r2SCAN+rVV10 predicts that the band of the O-H stretch of weakly hydrogen-bonded OH bonded to Ru and Si (one mode per cell) at the reacting site after the step O-H* + Ru(EtCp)(dmpd) → O-Ru(dmpd)* + EtCpH (dmpd = 2,4-dimethylpentadienyl) on α-cristobalite SiO2(101) with 4.9 single silanols per nm² (1.6 nm² cell) (remark: the product may have lower forms) has a mean bond distance of the stretching bonds of 0.972 Å, a Cartesian IFC between the bonded atoms in the bond direction of 45.7 eV/Å² and a H···O hydrogen-bond length of 2.28 Å.